DFT results

Ba2NiAg3Si2 (P3m1, No. 156) | PBEsol | density of states N(E) averaged over approximately E_F ± 0.2 eV 0.444 states/eV per atom
Pt2Ag3 (R-3m, No. 166) | LDA | density of states N(E) averaged over approximately E_F ± 0.2 eV 0.390 states/eV per atom
Sr2Cu2Al (R-3m, No. 166), (0001)-plane biaxial strain: -1.2% | LDA | density of states N(E) averaged over approximately E_F ± 0.2 eV 0.665 states/eV per atom
InGaBi2 (C2/m, No. 12), +2.4% biaxial strain parallel to (001), zero out-of-plane strain | SOGGA | density of states N(E) averaged over approximately E_F ± 0.2 eV 0.411 states/eV per atom
MnAgCuAl (F-43m, No. 216), (001)-plane biaxial strain: +1% | mBEEF | density of states N(E) averaged over approximately E_F ± 0.2 eV 0.344 states/eV per atom | average v_F 8.058 10⁵ m/s | spin polarisation in the vicinity of the Fermi level -24.77 % | max. atomic spin moment m_s 3.969 μ_B
LaY2B6 (R-3m, No. 166), (0001)-plane biaxial strain: +2% | HSEsol | density of states N(E) averaged over approximately E_F ± 0.2 eV 0.328 states/eV per atom
Y2Mn2Ga2B (C2/m, No. 12), (100)-plane biaxial strain: -0.5% | r²SCAN | density of states N(E) averaged over approximately E_F ± 0.2 eV 0.569 states/eV per atom | E(ε) − E(0) 0.550 meV per atom | mean in-plane normal stress in the tension-positive convention -1.081 GPa
Ru8Ga (I4/mmm) | r²SCAN | density of states N(E) averaged over approximately E_F ± 0.2 eV 0.774 states/eV per atom | Voigt–Reuss–Hill shear modulus 153.1 GPa | polycrystalline Young's modulus (Hill) 390.0 GPa | single-crystal elastic constant C11 474.3 GPa | single-crystal elastic constant C12 193.3 GPa | single-crystal elastic constant C13 195.7 GPa
Sc4ZrN5 (I4/m, No. 87), (100)-plane biaxial strain: +1% | MS0 | density of states N(E) averaged over approximately E_F ± 0.2 eV 0.143 states/eV per atom
TlNa2AgO2 (I4/mmm, No. 139) | LDA | density of states N(E) averaged over approximately E_F ± 0.2 eV 0.052 states/eV per atom | Voigt–Reuss–Hill shear modulus 22.68 GPa | polycrystalline Young's modulus (Hill) 60.25 GPa | single-crystal elastic constant C11 107.1 GPa | single-crystal elastic constant C12 20.89 GPa | single-crystal elastic constant C13 41.81 GPa
Zr2GeC MAX phase (P63/mmc), +0.75% biaxial strain in the (0001) plane | mTASK | density of states N(E) averaged over approximately E_F ± 0.2 eV 0.342 states/eV per atom
BaTi2ZrO6 (P4/mmm, No. 123) | LAK | density of states N(E) averaged over approximately E_F ± 0.2 eV 0.517 states/eV per atom
FeCo3Pt (P21/m, No. 11) | PBEsol | density of states N(E) averaged over approximately E_F ± 0.2 eV 0.948 states/eV per atom | spin polarisation in the vicinity of the Fermi level -56.90 % | max. atomic spin moment m_s 2.675 μ_B
Mn5Pt (Pmmm) | PBEsol | density of states N(E) averaged over approximately E_F ± 0.2 eV 0.983 states/eV per atom
ZrZnPbAl (Pmmm, No. 47), (001)-plane biaxial strain: -2.4% | optB86b-vdW | density of states N(E) averaged over approximately E_F ± 0.2 eV 0.433 states/eV per atom | average v_F 5.652 10⁵ m/s
Zr3Ga3Al2 (Pmmm, No. 47), (100)-plane biaxial strain: +1.5% | r²SCAN | density of states N(E) averaged over approximately E_F ± 0.2 eV 0.459 states/eV per atom | E(ε) − E(0) 4.532 meV per atom | mean in-plane normal stress in the tension-positive convention 2.458 GPa
Ti5Pt (Cmmm, No. 65), uniaxial strain ε = +1% along [010] | v2-sregTM | density of states N(E) averaged over approximately E_F ± 0.2 eV 1.217 states/eV per atom
rhodium (R-3m, No. 166), 1.5 GPa | r²SCAN | density of states N(E) averaged over approximately E_F ± 0.2 eV 1.476 states/eV per atom | average v_F 4.130 10⁵ m/s
NbVBr6 (Fm-3m, No. 225), 3 GPa | vdW-DF | density of states N(E) averaged over approximately E_F ± 0.2 eV 0.531 states/eV per atom | spin polarisation in the vicinity of the Fermi level -69.17 % | max. atomic spin moment m_s 2.537 μ_B
AuCuIn2Pb4 (P3m1, No. 156), same cell size and shape as AuCuIn2Sn4 | BEEF-vdW (remark: doubtful) | density of states N(E) averaged over approximately E_F ± 0.2 eV 0.429 states/eV per atom
MnP-type nickel monosilicide (Pnma, No. 62), under +1.8% shear between [001] and [100] | LDA | density of states N(E) averaged over approximately E_F ± 0.2 eV 0.277 states/eV per atom
B2 RhGa (Pm-3m, No. 221) | PBEsol | density of states N(E) averaged over approximately E_F ± 0.2 eV 0.428 states/eV per atom | average v_F 4.662 10⁵ m/s | Voigt–Reuss–Hill shear modulus 62.38 GPa | polycrystalline Young's modulus (Hill) 170.4 GPa | single-crystal elastic constant C11 272.4 GPa | single-crystal elastic constant C12 181.5 GPa
RbSiO (I4/mmm, No. 139) | PBEsol | density of states N(E) averaged over approximately E_F ± 0.2 eV 0.198 states/eV per atom
VPtGe (P21/m) | LDA | density of states N(E) averaged over approximately E_F ± 0.2 eV 0.556 states/eV per atom
CsPtF6 (R-3m), -1% uniaxial strain along [1-100] | v2-sregTM | density of states N(E) averaged over approximately E_F ± 0.2 eV 1.618 states/eV per atom
hafnium ditelluride (P63mc, No. 186), (0001)-plane biaxial strain: -0.8% | WC | density of states N(E) averaged over approximately E_F ± 0.2 eV 0.291 states/eV per atom
MgCrRh2 (P4/mmm, No. 123) | r²SCAN | density of states N(E) averaged over approximately E_F ± 0.2 eV 0.720 states/eV per atom | average v_F 2.775 10⁵ m/s | spin polarisation in the vicinity of the Fermi level 56.56 % | Voigt–Reuss–Hill shear modulus 73.73 GPa | polycrystalline Young's modulus (Hill) 190.5 GPa | single-crystal elastic constant C11 222.2 GPa
Mg2CdTe3 (I4/mmm) | r²SCAN | density of states N(E) averaged over approximately E_F ± 0.2 eV 0.084 states/eV per atom
LaAu2GeSb (P4/nmm, No. 129) | WC | density of states N(E) averaged over approximately E_F ± 0.2 eV 0.322 states/eV per atom
Nb5Mn (P4/mmm, No. 123), uniaxial strain ε = -1% along [100] | LDA | density of states N(E) averaged over approximately E_F ± 0.2 eV 0.948 states/eV per atom
Ti2InTe4 (P2/m, No. 10) | SG4 (remark: doubtful) | density of states N(E) averaged over approximately E_F ± 0.2 eV 0.707 states/eV per atom
LiMgIr4Sn4 (Pmm2, No. 25), (001)-plane biaxial strain: +0.75% | BLYP | density of states N(E) averaged over approximately E_F ± 0.2 eV 0.440 states/eV per atom